Crystal; Space group; System; Functional; Average C–N bond length (3 bonds of the defect C, 96-site supercell, single k-point) [Å]; Average O–B bond length (3 bonds of the defect O, 96-site supercell, single k-point) [Å]; Total spin moment m_spin [μ_B]
BN (boron nitride); F-43m; C_B–O_N pair, q = 0, C3v; r²SCAN; 1.465; 1.518; 0